pristine TiN (100) facet, surface Ti atom (bonded to 5 N, and to F of the adsorbate; 0.1 Å above the adsorbate-free surface's top heavy atom) beside reacted hexafluoroacetylacetone (enol) (split into C5H2F5O2 (on Ti) and F (on Ti)), surface coverage 0.86 nm⁻² by RPBE ΔSCF on r²SCAN+rVV10 geometries (remark: its lab check passed, but had no case like this; other products may be lower) => Ti 2p3/2 chemical shift referenced to the substrate's own Ti 2p3/2 line 0.79 eV
pristine C54 TiSi2(001), surface Ti atom (bonded to 2 H and 8 Si, and to C of the adsorbate; level with the adsorbate-free surface's top heavy atom) beside intact adsorbed Pt(MeCp)Me3, surface coverage 0.64 nm⁻² by PBEsol ΔSCF on r²SCAN+rVV10 geometries (remark: its lab check passed, but had no case like this; the thin slab distorts; the surface is metastable, as it has a lower form; partly dissociated, with a bond stretched by over 18%; at best metastable, as a reacted form is lower) => Ti 2p3/2 chemical shift referenced to the substrate's own Ti 2p3/2 line 0.63 eV